Computed values

With SevenNet-0 (machine-learned potential), we obtain for Ni2In5 [C2/m] a heat of formation of 0.0 eV per atom. With LDA, we obtain for Zn2GaIn [Pmma] (remark: doubtful: it includes the strain energy of another functional's geometry) a heat of formation of 0.1 eV per atom. Calculations on YFeGe [P4/nmm] with MACE-MPA-0 (machine-learned potential) (remark: doubtful: it relaxed to a cell whose proportions differ from the given one's by over 8%) yield a heat of formation of -0.5 eV per atom. With PET-OMat-S (machine-learned potential), we obtain for In4GaAs5 [I-4] a heat of formation of -0.2 eV per atom. With PBEsol+D3(BJ), we obtain for SnGeO3 [Cmcm] (remark: doubtful: it includes the strain energy of another functional's geometry) a heat of formation of -1.5 eV per atom. Calculations on WMo2IrO8 [P2/m] with r2SCAN yield a heat of formation of -1.8 eV per atom. With r2SCAN, we obtain for Mn6C2O [P42/mnm] a heat of formation of -0.3 eV per atom. With PET-OMat-S (machine-learned potential), we obtain for InCu2Sb [P21/m] a heat of formation of 0.1 eV per atom. With LAK, we obtain for Sc2GeTe [P3m1] (remark: doubtful: it includes the strain energy of another functional's geometry) a heat of formation of -0.9 eV per atom. Calculations on Pb6CdSnTe8 [P2/m] with TPSS (remark: doubtful: it includes the strain energy of another functional's geometry) yield a heat of formation of -0.4 eV per atom. With r2SCAN, we obtain for RhNiAgTi3 [Amm2] a heat of formation of -0.3 eV per atom. With HSE06, we obtain for TiCr2MnO8 [Cm] (remark: doubtful: it includes the strain energy of another functional's geometry) a heat of formation of -2.1 eV per atom. With r2SCAN, we obtain for Hf8Pd4As3P [Cm] a heat of formation of -0.9 eV per atom. Calculations on Mo2Se3Te [P-1] (P-1 order with 46% unlike pairs) with MACE-MPA-0 (machine-learned potential) (remark: doubtful: it includes the strain energy of another functional's geometry) yield a heat of formation of -0.5 eV per atom. With r2SCAN, we obtain for SrAg2Sn2 [Pmmn] a heat of formation of -0.4 eV per atom. With r2SCAN, we obtain for B1 neptunium antimonide a heat of formation of -0.8 eV per atom. Calculations on Al5Te6 [C2/m] with r2SCAN yield a heat of formation of -0.3 eV per atom. Calculations on Cu2CdSiTe4 [Aem2] with r2SCAN yield a heat of formation of -0.2 eV per atom. Calculations on Ti2InN MAX phase with SevenNet-0 (machine-learned potential) yield a heat of formation of -1.2 eV per atom. With PET-MAD-S 1.6 (machine-learned potential), we obtain for Tl2Te5 [C2/m] a heat of formation of -0.2 eV per atom. With rVV10, we obtain for C14H8Se2 [P21/c] a heat of formation of 0.0 eV per atom. Calculations on Ba2TiSnO6 [P4/mmm] with PBEsol yield a heat of formation of -2.8 eV per atom. With PET-MAD-S 1.6 (machine-learned potential), we obtain for Ge4Se3Te [R3m] a heat of formation of 0.0 eV per atom. With MS-B86bl, we obtain for CaRuFeP2 [I-4m2] a heat of formation of -0.8 eV per atom. Calculations on h-TiAl2 with SevenNet-0 (machine-learned potential) yield a heat of formation of -0.5 eV per atom. Calculations on Ca2AgBiS4 [P2/m] with r2SCAN yield a heat of formation of -1.3 eV per atom. With SevenNet-l3i5 (machine-learned potential), we obtain for LiLa2AuO2S2 [P-4m2] a heat of formation of -2.2 eV per atom. With PBEsol, we obtain for Ta2Co2AlP [I-42d] a heat of formation of -0.6 eV per atom. With PBEsol, we obtain for MgAu2SnS4 [P-42m] a heat of formation of -0.4 eV per atom. Calculations on BaRh3Sn2 [P6/mmm] with HSE06 (remark: doubtful: it includes the strain energy of another functional's geometry) yield a heat of formation of -0.7 eV per atom. Calculations on SrCuBi [P-6m2] with rSCAN (remark: doubtful: it includes the strain energy of another functional's geometry) yield a heat of formation of -0.6 eV per atom. With RPA@r2SCAN, we obtain for WRu3FeSi5 [P4mm] a heat of formation of -0.3 eV per atom.